Simulation summary

NaNO2 (Imm2), +1.6% uniaxial strain along [010]
functional: GW (G0W0 from PBE)
calculated bandgap energy: 6.6 eV
expt.: unstrained NaNO2 (Imm2): optical gap = 3.14 eV (293 K)

monoclinic Cd4SSeTe2 (Pm, no. 6)
functional: revPBE+D3(BJ)
remark: doubtful: the gap is so narrow that the bands may be inverted
electron effective mass: 0.06 m_e

trigonal Sr3Hf2SnO9 (P-3m1, no. 164)
functional: HSE06@PBE
calculated direct band gap: 6.332 eV

Pb2ZrTiO6 (I4/m), +2.4% biaxial strain in the (001) plane
functional: DFT-PBEsol
mean atomic volume: 13 Å3/atom

rhombohedral ordered InP0.5As0.5 (R3m, no. 160)
functional: PET-OMat-S+D3(BJ) (machine-learned potential)
Hill shear modulus: 27.89 GPa
Young's modulus (Voigt–Reuss–Hill average): 72.21 GPa
C11: 102.6 GPa
C12: 40.33 GPa
C13: 32.85 GPa
C33: 110.0 GPa

KCaWNbO6 (F-43m)
functional: DFT-PBE
DOS within ~0.2 eV of EF: 0.243 states/eV per atom

FeBi2Se4, two-dimensional crystal, biaxially strained in plane by +1.5%
functional: MACE-MPA-0 (machine-learned potential)
E_strain: 2.851 meV per atom
average in-plane stress (tensile positive): 1.512 N/m

orthorhombic InAg3Se2 (Pmmm, no. 47)
functional: PET-OMAD-S (machine-learned potential)
mean atomic volume: 25 Å3/atom

KCdSb (P4/nmm), -1.5% uniaxial strain along [110]
functional: DFT-r2SCAN
remark: doubtful: the gap is so narrow that the bands may be crossed or inverted
calculated bandgap energy: 0.1 eV

orthorhombic ordered Mg0.75Zn0.25O (Cmmm, no. 65), +1.2% (001) biaxial strain
functional: DFT-PBEsol
length of lattice vector a: 6.042 Å
b: 8.552 Å
unit-cell parameter c: 2.974 Å
density: 4.372 g/cm3
mean nearest-neighbour distance: 2.112 Å
shortest Mg–neighbor distance in the first coordination shell: 2.100 Å

cubic ZrSn3C4 (P-43m, no. 215), +1% uniaxial strain parallel to [001]
functional: DFT-PBEsol
static εr: 16

rhombohedral NaLiAs2F12 (R-3m, no. 166)
functional: BLYP
calculated bandgap energy: 4.8 eV